Calculated properties

Calculations on the (001) facet of K2NiF4-type calcium orthogermanate [I4/mmm] with r2SCAN+rVV10 yield a surface formation energy of 1.16 J m⁻².
With r2SCAN+rVV10, we obtain for the (010) surface of Au2SnTeS2 [Imm2] a surface formation energy of 0.24 J m⁻².
With DFT (r2SCAN), we obtain for the (11-20) facet of NiAuSn2 [P-3m1] (no spin) a surface formation energy of 1.03 J m⁻².
Calculations on the (11-20) facet of thallium(I) arsenate [P6_3] with DFT (r2SCAN) yield a surface formation energy of 0.18 J m⁻².
With DFT (r2SCAN), we obtain for the (201) facet of ordered Zr0.75Ti0.25Zn [P4/mmm] a surface formation energy of 2.06 J m⁻².
With DFT (r2SCAN), we obtain for the (100) facet of Sr2VCl6 [P2_1/c] a surface formation energy of 0.29 J m⁻².
Calculations on the (10-14) facet of MnAl5 [R-3c] with DFT (r2SCAN) yield a surface formation energy of 1.13 J m⁻².
With DFT (r2SCAN), we obtain for the (001) facet of HoRh4Si2 [Pnma] a surface formation energy of 1.87 J m⁻².